Calculated properties

* In-Ga-Zn oxide (amorphous, 4:1:1 metal atomic ratio), O atom (bonded to 3 In and 1 Ga; 2.73 Å from the defect) at an O vacancy (charge +2; the missing O was bonded to 2 In, 1 Ga and 1 Zn; nearest metals Ga at 2.3 Å, In at 2.3 Å, In at 2.5 Å, Zn at 2.7 Å and In at 3.6 Å): LAK on r²SCAN geometries (remark: such values missed their lab check; a learned potential made the glass; includes a lasting rearrangement of the glass) ¹⁷O C_Q 2.53 MHz
* zinc-blende BP, point defect Si_P: r²SCAN with HSE06 band edges (remark: may be too deep; only probably shallow; this method missed its lab check) (0/1−) level relative to the valence band maximum 0.21 eV, (0/1−) level's depth below the conduction band minimum 1.76 eV
* β-Ga2O3, point defect B_Ga, B shifted from the tet. Ga position on relaxation, uncharged, defect conc. 1E20 cm-3, directional avg.: HSE06 (partly with r²SCAN force constants) + T-matrix and Boltzmann transport (remark: the same calculation in r2SCAN missed its lab check) lattice thermal conductivity κ_L at room temperature in the mass-only approximation for defect scattering 15.6 W/(m K), lattice thermal conductivity κ_L at room temperature including only the force-constant perturbation of the defect 14.0 W/(m K)
* Rh_Ta in a-TaC, unweighted average over sites: DFT-r2SCAN (remark: not checked against measurements; a learned potential made the glass; some hops don't start from their lowest state; some hops differ from the host atom's; sites were chosen for an easy hop of the host's atom) binding energy to a neighboring Ta vacancy (positive = attractive) -0.33 eV, vacancy-assisted diffusion activation energy measured from the Ta self-diffusion value (difference of migration barriers, less the binding to the vacancy) -0.44 eV
* anatase-phase TiO2 in which silicon replaces 1 of the titanium atoms in 8 formula units, monodomain P-42m phase under 0% (001) epitaxial strain, ideal anatase axes chosen so that a ≤ b, 0 K, lattice vectors fixed: DFT (LDA) (remark: the same calculation in r2SCAN+rVV10 missed its lab check) out-of-plane differential permittivity averaged over fields from −1 to +1 MV/cm 23.8, induced OOP polarization at a bias field of 1 MV/cm 2.02 μC cm⁻², capacitive energy density at 1 MV/cm (E ⊥ film plane) 1.01 J/cm³
* hydrogenated amorphous silicon carbonitride (SiCN:H) with 21% H (modelled as Si46N32C26H28), one H2O molecule, at one cell's bottleneck, in a ring of 4 Si, 3 C and 1 N atoms, centred 1.4 Å from the nearest atom of the undisturbed glass, closest contact H to C 1.51 Å: r²SCAN on r²SCAN+rVV10 geometries (remark: not checked against measurements; the glass is a bond-switching model; for the intact gas, which may also react with the glass; a lower path may be missing) activation energy for permeation, from the gas phase to the top of the easiest path through the glass 5.59 eV, activation energy for diffusion, from the most stable site to the top of the easiest path through the glass 5.94 eV
* bare Ru(0001) surface, C atom (in C4CrO4; bonded to O and Cr, and to Ru of the surface) of reacted Cr(CO)6 (split into C4CrO4 (on Ru) and 2 × CO (on Ru)), coverage 0.99 × 10¹⁴ cm⁻²: RPBE ΔSCF on r²SCAN+rVV10 geometries (remark: not checked against measurements; other products may be lower) C 1s CLS with the bare substrate's work function added, vs. gaseous Cr(CO)6 (C site bonded to O and Cr) -3.36 eV
* gas-phase proton-transfer reaction BBr3 + HI → BBr2I + HBr: ωB97X-D3(BJ) B-I bond length in the first product (bond formed by the reaction) 2.10 angstrom, B-I Mayer BO (bond formed, product 1) 1.35, Hirshfeld partial charge on the B atom of the first product 0.06 e, r_H–Br (new bond in product 2) 1.42 angstrom, Mayer bond order (MBO) of the newly formed H–Br bond in the second product 0.99
* PH3 on hydroxylated m-HfO2(-111) (2.3 terminal OH, 2.3 bridging OH, 2.3 H2O per nm²), molecularly adsorbed at 0.76 per nm²: r²SCAN+rVV10 (remark: not checked against measurements) adsorption energy, defined as E(adsorbate/surface) − E(surface) − E(free adsorbate) -0.67 eV
* the gas-phase dissociative ionization e⁻ + AuMe(CO) → AuMe + CO⁺ + 2 e⁻: r²SCAN-D4//ωB97X-D3(BJ) (remark: not checked against measurements) 0 K thermochemical threshold energy 15.53 eV
* aqueous binding of SO4²⁻ to [Sr(H2O)9]²⁺ yielding [Sr(SO4)(H2O)7] + 2 H2O, ligand, in any protonation state: sulfate: PBE0-D3(BJ)/SMD//B3LYP-D4 with no outer waters (remark: the same calculation in ωB97M-V/SMD missed its lab check; the method's mean absolute error on like measurements is 8.8 log units) binding constant expressed as log10 K at 25 °C 8.0
* polar orthorhombic Hf0.5Zr0.5O2 (space group 29) with a cation-site Ti fraction of 25%, zero stress, single Hf12Zr12Ti8O64 SQS, homogeneous polarization switching via Pbcm, O ions crossing the cation planes: r²SCAN+rVV10 (remark: not checked against measurements) activation barrier for ferroelectric switching 104.4 meV per formula unit, E_reversed − E_initial (dopants fixed in place) -1.5 meV per formula unit, ½ΔP on switching, c-axis component 72.3 μC cm⁻²
* gaseous Fe(PF3), name: (trifluorophosphine)iron: ωB97M-V//ωB97X-D3(BJ) (remark: a ground state's spin is unsure) cation relaxation energy (E_relaxed − E_neutral geometry) -0.15 eV, E(anion//anion) − E(anion//neutral) -0.13 eV
* In-O bond-breaking reaction in wet etching of In silicate (cluster model [In(OH)3-OSi(OH)3]⁻) by aqueous HF, 3 additional explicit H₂O, etchant at 1 mol L⁻¹, path starting with binding of the new group at the metal center: ωB97M-V/SMD//B3LYP-D4 (remark: this method missed its lab check; includes the metal's uptake of water; the metal may hold too few waters; forms with a further bridge, which can be much lower, were left out) electronic energy of the pre-reaction complex with respect to the separated reactants -108.1 kJ mol⁻¹, electronic energy of the first saddle point (In–F bond formation) measured from the separated reactants -78.3 kJ mol⁻¹, electronic energy of the 1st intermediate (target bond intact, non-water ligand added to the metal) minus the sum of the electronic energies of the isolated reactants -119.5 kJ mol⁻¹, E_el(TS2, 2 H transfers) − E_el(separated reactants) -67.7 kJ mol⁻¹, electronic energy, with respect to the isolated reactants, of the second intermediate with the bond unbroken and a new group other than H2O bound to the metal centre -91.5 kJ mol⁻¹, electronic energy ΔE of the third TS (rupture of the In–O bond) measured from the isolated reactants -78.9 kJ mol⁻¹
* lone iridium atom on a free-standing one-layer 1H-WSe2 membrane with one missing Se atom in the top face, activated state for permeation through the membrane: r²SCAN+rVV10 h above the central plane of the sheet -2.30 angstrom, Bader charge on the Ir atom -0.20 e, Hirshfeld-partitioned spin magnetization on Ir 0.42 μ_B, total magnetisation 1 μ_B, minimum Ir–Se separation 2.30 angstrom, minimum Ir–W separation 2.44 angstrom
* gaseous PCl2(NHtBu), name: (tert-butylamino)dichlorophosphine: B2GP-PLYP-D3(BJ)//ωB97X-D3(BJ) (remark: not checked against measurements; the ion is at best metastable) IE_ad 8.49 eV